* tetragonal Al (I4/mmm): r2SCAN meta-GGA electronic DOS in a window of about ±0.2 eV centered on the Fermi energy 0.402 states/eV per atom